DFT results

## bare Cu(111) surface, C atom (bonded to 3 H and C; one of 4 alike) of intact adsorbed Hf(NEtMe)4, 0.67 nm⁻² coverage
r2SCAN ΔSCF on r2SCAN+rVV10 geometries results
remark: not checked against measurements; the hole is probably overscreened in this small cell; a charge-transfer final state, so the main line may lie higher
core-level C 1s binding-energy shift (relative to C bonded to 3 H and C in gaseous Hf(NEtMe)4, after adding the adsorbate-free surface's work function): 0.46 eV
final-state (screening) part of the C 1s shift (relative to C bonded to 3 H and C in gaseous Hf(NEtMe)4, after adding the adsorbate-free surface's work function): -0.88 eV

## clean (110) surface of NiAl, C atom (bonded to H, 2 C and Mg; one of 5 alike) of adsorbed MgCp2 (with a ligand detached from its metal), 1.08 nm⁻² coverage
RPBE ΔSCF on r2SCAN+rVV10 geometries results
remark: not checked against measurements; partly dissociated, with a bond stretched by over 18%
core-level C 1s binding-energy shift (relative to C bonded to H, 2 C and Mg in gaseous MgCp2, after adding the adsorbate-free surface's work function): -1.07 eV

## Al<sub>2</sub>O<sub>3</sub>(1-102) (α phase, hydroxylated, terminal OH: 4.1 nm⁻², bridging OH: 4.1 nm⁻²), C atom (bonded to 3 H and C; 3.3 Å above the adsorbate-free surface's top heavy atom) of intact adsorbed acetylacetone (enol), 0.82 nm⁻² coverage
r2SCAN ΔSCF on r2SCAN+rVV10 geometries results
remark: not checked against measurements; at best metastable, as a reacted form is lower
C 1s XPS chemical shift vs. C bonded to 3 H and one C (1.50 Å bond to its heavy neighbor) in gaseous acetylacetone: 0.06 eV
initial-state part of the C 1s shift (relative to C bonded to 3 H and C in gaseous Hacac, 1.50 Å from its heavy neighbour): 0.78 eV
final-state (screening) part of the C 1s shift (relative to C bonded to 3 H and C in gaseous Hacac, 1.50 Å from its heavy neighbour): -0.72 eV

## Ti<sub>3</sub>AlC(001)–amorphous HfO<sub>2</sub>–Ti<sub>3</sub>AlC(001) junction, C atom (bonded to 6 Ti at 2.08 to 2.13 Å; 3.0 Å from the defect's centre; 2.0 Å into the electrode from the electrode's outer plane) at interstitial O (4.0 Å into the electrode from the electrode's outer plane) in a stack
LAK ΔSCF on r2SCAN geometries results
remark: atoms' shifts narrowly missed their lab check; one small model of the interface; the stack's own moments are left out
C 1s chemical shift relative to the same atom in the absence of the defect: 0.02 eV

## La<sub>2</sub>O<sub>3</sub>(0001) (hexagonal, hydroxylated, 10.0 OH/nm²), C atom (in C7H12HfNO; bonded to H, 2 C and Hf; one of 5 alike) of the adsorbed product of the step O-Hf(C5H5)(NMe2)2* + H2O → O-Hf(C5H5)(NMe2)(OH)* + HNMe2 (earlier: HfCp(NMe2)3 binds at O-H and loses NMe2 as HNMe2), 0.83 nm⁻² coverage
HSE06 ΔSCF on r2SCAN+rVV10 geometries results
remark: not checked against measurements; one of several forms of this termination; the surface is metastable, as it has a lower form; the product may have lower forms; a little less sure, as it converged slowly
carbon 1s core-electron binding energy shift (ΔCEBE) relative to C bonded to H, 2 C and Hf in tris(dimethylamino)cyclopentadienyl hafnium vapor: -1.56 eV

## C in Fd-3m, cubic, substitutional Ir dopant (IrC), charge +1, atom: C with 3 C at 1.51 Å and 1 Ir at 1.83 Å, 1.8 Å from the defect
r2SCAN ΔSCF results
remark: such values missed their lab check; one k-point can split like atoms by about 0.3 eV
C 1s core-level shift relative to the perfect crystal: 0.45 eV
initial-state term of ΔE<sub>B</sub>(C 1s) (defective minus perfect crystal): 0.76 eV
screening contribution to the C 1s binding-energy shift with respect to the pristine crystal: -0.31 eV

## 4H-SiC with a nitrided SiO<sub>2</sub> dielectric on its polar faces, C atom (bonded to 1 H at 1.09 Å and 3 Si at 1.98 to 2.02 Å; 4.5 Å from the defect's centre; 0.5 Å into the amorphous SiO2 from the interface at the Si face (0001) of 4H-SiC) at an O vacancy with added 2 H (charge 0; 1.3 Å into the amorphous SiO2 from the interface at the Si face (0001) of 4H-SiC) in a stack
r2SCAN ΔSCF on HSE06 geometries results
remark: atoms' shifts narrowly missed their lab check; one small model of the interface; includes this model's interface dipole
ΔE<sub>B</sub>(C 1s) relative to the mean E<sub>B</sub> inside the 4H-SiC without the defect: 0.49 eV

## Si<sub>0.5</sub>Ge<sub>0.5</sub>(100) slab with one Si-bound OH and one Ge-bound H per dimer, alternating between the two sides of the row, C atom (in C2H6Al; bonded to 3 H and Al; one of 2 alike) of reacted AlMe3 (split into C2H7AlO (with OH from the slab, with no bond to the surface) and CH3 (on Si)), 0.82 nm⁻² coverage
r2SCAN ΔSCF on r2SCAN+rVV10 geometries results
remark: not checked against measurements; one random arrangement of the alloy; other products may be lower
C 1s core-level shift (CLS) referenced to C coordinated by 3 H and Al in the free AlMe3 molecule: -1.31 eV
initial-state contribution to the C 1s core-level shift relative to C bonded to 3 H and Al in gas-phase AlMe3: 0.00 eV
final-state relaxation contribution to the C 1s BE shift with respect to the C atom bonded to 3 H and Al in the gas-phase trimethylaluminium molecule: -1.31 eV

## hydroxylated wurtzite ZnO(0001) surface with 5.6 OH per nm² in bridge sites, C atom (in C3H10NOSn; bonded to 3 H and N; one of 2 alike) of the adsorbed product of the step O-SnMe(NMe2)2* + H2O → O-SnMe(NMe2)(OH)* + HNMe2 (earlier: SnMe(NMe2)3 binds at O-H and loses NMe2 as HNMe2), 0.92 nm⁻² coverage
HSE06 ΔSCF on r2SCAN+rVV10 geometries results
remark: not checked against measurements; the slab has an unscreened polarization field; the product may have lower forms
core-level C 1s binding-energy shift (relative to C bonded to 3 H and N in gaseous SnMe(NMe2)3): -1.91 eV

## clean (10-10) surface of AlN, C atom (in C4H12N2Sn; bonded to 3 H and N; C-N 1.47 Å; one of 2 alike) of reacted Sn(NMe2)4 (split into C4H12N2Sn (on Al and N), C2H6N (on Al and N) and C2H6N (on Al)), 0.59 nm⁻² coverage
PBEsol ΔSCF on r2SCAN+rVV10 geometries results
remark: not checked against measurements; other products may be lower
ΔBE(C 1s) relative to C bound to 3 H and N in TDMASn vapor: -0.66 eV

## bare, unpassivated NiSi(010) (space group No. 62, Pnma setting, b shortest), C atom (bonded to 3 H and C; one of 6 alike) of intact adsorbed W(NtBu)2(NMe2)2, 0.44 nm⁻² coverage
PBEsol ΔSCF on r2SCAN+rVV10 geometries results
remark: not checked against measurements; the thin slab distorts; the surface is metastable, as it has a lower form; partly dissociated, with a bond stretched by over 18%; a charge-transfer final state, so the main line may lie higher
core-level C 1s binding-energy shift (relative to C bonded to 3 H and C in gaseous W(NtBu)2(NMe2)2, after adding the adsorbate-free surface's work function): -0.04 eV

## hydroxylated monoclinic ZrO2(-111), with 4.5 bridging OH per nm², C atom (in C12H10Co2O6; bonded to H, C and 2 Co) of reacted dicobalt hexacarbonyl tert-butylacetylene (rearranged), coverage 0.75 per nm²
PBEsol ΔSCF on r2SCAN+rVV10 geometries results
remark: not checked against measurements; other products may be lower
core-level C 1s binding-energy shift (relative to C bonded to H, C and 2 Co in gaseous CCTBA): -0.61 eV

## bare W(110), C atom (bonded to H, 2 C and Ru; one of 4 alike) of intact adsorbed Ru(EtCp)2, coverage 0.88 per nm²
RPBE ΔSCF on r2SCAN+rVV10 geometries results
remark: not checked against measurements; partly dissociated, with a bond stretched by over 18%; a charge-transfer final state, so the main line may lie higher
core-level C 1s binding-energy shift (relative to C bonded to H, 2 C and Ru in gaseous Ru(EtCp)2, a mean over 4 such atoms, after adding the adsorbate-free surface's work function): -0.48 eV

## am-HfO<sub>2</sub> with a surface OH concentration of 6.7 per nm², C atom (bonded to 3 H and C; one of 3 alike) of intact adsorbed tBuNH2, 0.84 nm⁻² coverage
PBEsol ΔSCF on r2SCAN+rVV10 geometries results
remark: not checked against measurements; one small patch, and a learned potential made the glass
core-level C 1s binding-energy shift (relative to C bonded to 3 H and C in gaseous tBuNH2): -0.93 eV

## gaseous butanethiol (BuSH), C atom (bonded to 2 H, C and S), gas phase, single molecule
all-electron r2SCAN ΔSCF on r2SCAN+rVV10 geometries results
E<sub>B</sub>(C 1s) − E<sub>B</sub>(C 1s of C bonded to 4 H in gas-phase CH<sub>4</sub>): 0.43 eV

## am-SiO<sub>2</sub> with a surface OH concentration of 4.1 per nm², C atom (in C7H8OSi; bonded to H and 2 C; one of 5 alike) of the adsorbed product of the step O-H* + O-SiPh(OMe)2* → (O)2SiPh(OMe)* + MeOH (earlier: SiPh(OMe)3 binds at O-H and loses OMe as MeOH), 0.69 nm⁻² coverage
r2SCAN ΔSCF on r2SCAN+rVV10 geometries results
remark: not checked against measurements; one small patch, and a learned potential made the glass; the surface is metastable, as it has a lower form; the product may have lower forms
core-level C 1s binding-energy shift (relative to C bonded to H and 2 C in gaseous SiPh(OMe)3, a mean over 2 such atoms): 0.20 eV
initial-state part of the C 1s shift (relative to C bonded to H and 2 C in gaseous SiPh(OMe)3, a mean over 2 such atoms): 0.70 eV
final-state (screening) part of the C 1s shift (relative to C bonded to H and 2 C in gaseous SiPh(OMe)3, a mean over 2 such atoms): -0.50 eV

## CoSi<sub>2</sub>(111) (bare, Si-Co-Si termination), C atom (bonded to H, 2 C and Zr) of intact adsorbed ZrCp(NMe2)3, 0.91 nm⁻² coverage
r2SCAN ΔSCF on r2SCAN+rVV10 geometries results
remark: not checked against measurements; partly dissociated, with a bond stretched by over 18%; a charge-transfer final state, so the main line may lie higher
core-level C 1s binding-energy shift (relative to C bonded to H, 2 C and Zr in gaseous ZrCp(NMe2)3, after adding the adsorbate-free surface's work function): -0.60 eV
final-state (screening) part of the C 1s shift (relative to C bonded to H, 2 C and Zr in gaseous ZrCp(NMe2)3, after adding the adsorbate-free surface's work function): -1.49 eV

## bare Co(0001) surface, C atom (in C5MoO5; bonded to O and Mo; one of 3 alike) of the adsorbed product of the step Mo(CO)6 → Mo(CO)5* + CO*, 1.19 nm⁻² coverage
r2SCAN ΔSCF on r2SCAN+rVV10 geometries results
remark: not checked against measurements; the product may have lower forms
C 1s core-level shift (work function of the adsorbate-free surface added) with respect to C bound to O and Mo in gaseous molybdenum hexacarbonyl: -2.56 eV
initial-state part of the C 1s shift (relative to C bonded to O and Mo in gaseous hexacarbonylmolybdenum, after adding the adsorbate-free surface's work function): -0.05 eV
final-state (screening) part of the C 1s shift (relative to C bonded to O and Mo in gaseous hexacarbonylmolybdenum, after adding the adsorbate-free surface's work function): -2.51 eV

## Ru(0001), with a full layer of H in fcc hollows, C atom (bonded to 3 H and C; one of 3 alike) of intact adsorbed (3-aminopropyl)triethoxysilane, coverage 0.63 per nm²
PBEsol ΔSCF on r2SCAN+rVV10 geometries results
remark: not checked against measurements; at best metastable, as a reacted form is lower
core-level C 1s binding-energy shift (relative to C bonded to 3 H and C in gaseous APTES, after adding the adsorbate-free surface's work function): -0.51 eV

## (111)-oriented TiN with one NH on every N site of the next growth layer, C atom (in C9H21O3Ti; bonded to H, O and 2 C; one of 3 alike) of the adsorbed product of the step N-H* + Ti(OiPr)4 → N-Ti(OiPr)3* + iPrOH, 1.08 nm⁻² coverage
r2SCAN ΔSCF on r2SCAN+rVV10 geometries results
remark: not checked against measurements; an idealized termination; the product may have lower forms; the hole is probably overscreened in this small cell
core-level C 1s binding-energy shift (relative to C bonded to H, O and 2 C in gaseous Ti(OiPr)4, after adding the adsorbate-free surface's work function): -1.42 eV
final-state (screening) part of the C 1s shift (relative to C bonded to H, O and 2 C in gaseous Ti(OiPr)4, after adding the adsorbate-free surface's work function): -1.28 eV

## (2×2)-O_fcc/Ir(111) at θ_O = 0.25, C atom (bonded to 2 H, N and C; one of 2 alike) of intact adsorbed HNEt2, 0.98 nm⁻² coverage
PBEsol ΔSCF on r2SCAN+rVV10 geometries results
remark: not checked against measurements
core-level C 1s binding-energy shift (relative to C bonded to 2 H, N and C in gaseous HNEt2, after adding the adsorbate-free surface's work function): -0.51 eV

## bare Mo(110) surface, C atom (in C8H13Pt; bonded to H and 2 C, and to 3 Mo of the surface; one of 2 alike) of the adsorbed product of the step Pt(MeCp)Me3 → Pt(MeCp)Me2* + Me*, 0.89 nm⁻² coverage
PBEsol ΔSCF on r2SCAN+rVV10 geometries results
remark: not checked against measurements; the product may have lower forms
core-level C 1s binding-energy shift (relative to C bonded to H, 2 C and Pt in gaseous Pt(MeCp)Me3, C-C 1.43 Å, C-Pt 2.33 Å, after adding the adsorbate-free surface's work function): -0.87 eV

## bare RuAl(110), C atom (bonded to 2 C, and to Ru of the surface) of intact adsorbed dicobalt hexacarbonyl tert-butylacetylene, coverage 1.00 per nm²
PBEsol ΔSCF on r2SCAN+rVV10 geometries results
remark: not checked against measurements; partly dissociated, with a bond stretched by over 18%; at best metastable, as a reacted form is lower
core-level C 1s binding-energy shift (relative to C bonded to 2 C and 2 Co in gaseous CCTBA, after adding the adsorbate-free surface's work function): -1.81 eV

## 4H-CSi in P6<sub>3</sub>mc, hexagonal, O–Si defect pair (OC–SiC), 4H polytype, charge 0, on the C site with 4 Si at 1.89 Å, atom: C with 4 Si at 1.91 to 1.92 Å, 3.1 Å from the defect
r2SCAN ΔSCF results
remark: such values missed their lab check
C 1s core-level shift relative to the same site in the perfect crystal: 0.34 eV
C 1s binding energy minus its site-averaged value in the defect-free lattice: 0.32 eV
C 1s initial-state CLS vs. the equivalent site in defect-free bulk: 0.40 eV
final-state term of the C 1s CLS (referenced to the equivalent site in the defect-free bulk): -0.06 eV

## bare Rh(111) surface, C atom (in CH3; bonded to 3 H, and to 3 Rh of the surface) of reacted AlMe2(OiPr) (split into C4H10AlO (on Rh) and CH3 (on Rh)), 1.01 nm⁻² coverage
r2SCAN ΔSCF on r2SCAN+rVV10 geometries results
remark: not checked against measurements; other products may be lower
C 1s CLS (reference: C bonded to 3 H and Al in gas-phase Al(CH3)2(OiPr), work function φ of the adsorbate-free surface added): -0.36 eV

## am-InGaZnO<sub>4</sub> with a surface OH concentration of 6.9 per nm², C atom (bonded to H and 2 C, and to Zn of the surface) of intact adsorbed Pt(MeCp)Me3, 0.86 nm⁻² coverage
HSE06 ΔSCF on r2SCAN+rVV10 geometries results
remark: not checked against measurements; one small patch, and a learned potential made the glass; the surface is metastable, as it has a lower form; partly dissociated, with a bond stretched by over 18%; a bond of the surface opens
core-level C 1s binding-energy shift (relative to C bonded to H, 2 C and Pt in gaseous Pt(MeCp)Me3, 1.41, 1.43 and 2.33 Å from its heavy neighbours): -1.45 eV

## gaseous 1,3-cyclohexadiene (chd), C atom (bonded to H and 2 C; C-C 1.34 to 1.46 Å; one of 2 alike), gas phase, single molecule
all-electron r2SCAN ΔSCF on r2SCAN+rVV10 geometries results
E<sub>B</sub>(C 1s) − E<sub>B</sub>(C 1s of C bonded to 4 H in gas-phase CH<sub>4</sub>): -0.65 eV

## pristine p(2×2)-reconstructed Ge(100) with buckled dimers, C atom (in C8H13Pt; bonded to 3 H and C) of reacted Pt(MeCp)Me3 (split into C8H13Pt (on Ge) and CH3 (on Ge)), 0.78 nm⁻² coverage
HSE06 ΔSCF on r2SCAN+rVV10 geometries results
remark: not checked against measurements; other products may be lower
core-level C 1s binding-energy shift (relative to C bonded to 3 H and C in gaseous Pt(MeCp)Me3): -0.49 eV

## amorphous Ta2O5 with 4.7 OH per nm², C atom (in C8H19N2Ta; bonded to 3 H and C; one of 5 alike) of the adsorbed product of the step O-H* + O-Ta(NtBu)(NEt2)2* → (O)2Ta(NtBu)(NEt2)* + HNEt2 (earlier: Ta(NtBu)(NEt2)3 binds at O-H and loses NEt2 as HNEt2), coverage 0.79 per nm²
r2SCAN ΔSCF on r2SCAN+rVV10 geometries results
remark: not checked against measurements; one small patch, and a learned potential made the glass; the surface is metastable, as it has a lower form; the product may have lower forms
core-level C 1s binding-energy shift (relative to C bonded to 3 H and C in gaseous Ta(NtBu)(NEt2)3, C-C 1.53 Å): -0.59 eV
initial-state part of the C 1s shift (relative to C bonded to 3 H and C in gaseous Ta(NtBu)(NEt2)3, C-C 1.53 Å): 0.02 eV
final-state (screening) part of the C 1s shift (relative to C bonded to 3 H and C in gaseous Ta(NtBu)(NEt2)3, C-C 1.53 Å): -0.61 eV

## zinc-blende InP, C–C defect pair (CP–CP), charge +2, atom: C with 1 C at 1.26 Å and 3 In at 2.35 to 2.53 Å, part of the defect
HSE06 ΔSCF on r2SCAN geometries results
remark: such values missed their lab check; one k-point can split like atoms by about 0.3 eV
C 1s BE shift referenced to the carbon-on-phosphorus defect with charge -1: 2.02 eV

## bare cubic TaN(100), distorted, C atom (bonded to 3 H and N; C-N 1.44 Å; one of 7 alike) of intact adsorbed Sn(NMe2)4, coverage 0.65 per nm²
RPBE ΔSCF on r2SCAN+rVV10 geometries results
remark: not checked against measurements; the thin slab distorts; the surface is metastable, as it has a lower form; the slab is probably too thin, so it may be 0.4 eV off; at best metastable, as a reacted form is lower
Fermi-referenced carbon 1s binding energy plus the adsorbate-free surface's work function, minus the 1s binding energy of carbon bonded to 3 H and N in gaseous Sn(NMe2)4: -1.44 eV

## hydroxyl-covered β-Ga<sub>2</sub>O<sub>3</sub>(010) slab with 5.8 terminal and 5.8 bridging OH per nm² of surface, C atom (in C9H17N2Zr; bonded to H, 2 C and Zr; one of 5 alike) of the adsorbed product of the step O-H* + ZrCp(NMe2)3 → O-Zr(C5H5)(NMe2)2* + HNMe2, 0.73 nm⁻² coverage
r2SCAN ΔSCF on r2SCAN+rVV10 geometries results
remark: not checked against measurements; the product may have lower forms
C 1s binding energy shift with respect to C bonded to H, 2 C and Zr in the free CpZr(NMe2)3 molecule: -0.27 eV
initial-state part of the C 1s shift (relative to C bonded to H, 2 C and Zr in gaseous ZrCp(NMe2)3): 0.69 eV
final-state (screening) part of the C 1s shift (relative to C bonded to H, 2 C and Zr in gaseous ZrCp(NMe2)3): -0.96 eV